{"compound": "NaGeBiTe3", "space_group": "P3m1", "method": "MACE-MPA-0 (machine-learned potential)", "remark": "without LO-TO splitting", "highest Γ-point phonon frequency [cm-1]": 160}